First-principles data

| Compound | Space group | Case | Method | Remark | Result |
|---|---|---|---|---|---|
| orthorhombic Sn2GeSi5 | #35 | - | r2SCAN meta-GGA | - | harmonic average of the effective mass of holes over crystal directions 0.149 m0 |
| rhombohedral In3Ga2P4As | #160 | at 2 GPa | DFT (PBEsol) | - | harmonic average of the effective mass of holes over crystal directions 0.133 m0 |
| NbReS4 | - | sheet, +2.4% biaxial strain in its plane | DFT (PBEsol) | - | harmonic average of the effective mass of holes over crystal directions 1.655 m0; E_strained − E_unstrained 16.05 meV/atom; mean normal membrane stress (tension positive) 3.673 N/m |
| monoclinic Ga3PAs2 | #8 | ε_[001] = +1.2%, uniaxial | PBE+D3(BJ) | - | harmonic average of the effective mass of holes over crystal directions 0.132 m0; E_strained − E_unstrained 0.952 meV/atom; uniaxial stress σ (positive in tension) 1.162 GPa |
| rhombohedral GaAlP2 | #160 | - | DFT (PBE) | - | harmonic average of the effective mass of holes over crystal directions 0.260 m0 |
| SnSi5C6 | P3m1 | +1.2% biaxial strain in the (0001) plane | PBE+D3 | - | harmonic average of the effective mass of holes over crystal directions 0.624 m0 |
| monoclinic Y3In2Al3N8 | #8 | - | PW91 | doubtful | harmonic average of the effective mass of holes over crystal directions 0.730 m0 |
| orthorhombic HfZrO4 | #31 | at 20 GPa | SCAN | - | harmonic average of the effective mass of holes over crystal directions 2.292 m0 |
| monoclinic CdSnCl4 | #12 | using the PbSnCl4 cell parameters | WC | doubtful | harmonic average of the effective mass of holes over crystal directions 2.553 m0 |
| tetragonal ScBa2NbO6 | #123 | +4.5% biaxial strain in (001), no Poisson relaxation | DFT (PBE) | - | harmonic average of the effective mass of holes over crystal directions 1.725 m0; E_strained − E_unstrained 56.69 meV/atom; mean in-plane stress σ∥ (positive = tensile) 12.53 GPa |
| orthorhombic Cd2ZnF6 | #71 | - | DFT (PBE) | doubtful | harmonic average of the effective mass of holes over crystal directions 3.342 m0 |
| tetragonal WTeO6 | #127 | - | DFT (PBEsol) | doubtful | harmonic average of the effective mass of holes over crystal directions 1.635 m0 |
| tetragonal Ge2InTaO6 | #123 | - | DFT (PBE) | doubtful | harmonic average of the effective mass of holes over crystal directions 1.812 m0 |
| tetragonal CuAuRe2O8 | #82 | - | r2SCAN meta-GGA | doubtful | harmonic average of the effective mass of holes over crystal directions 2.944 m0 |
| orthorhombic CaPbZr2O6 | #38 | at 8 GPa | RPBE | - | harmonic average of the effective mass of holes over crystal directions 0.544 m0 |
| tetragonal LiLaSn2O6 | #121 | - | DFT (PBE) | doubtful | harmonic average of the effective mass of holes over crystal directions 1.934 m0 |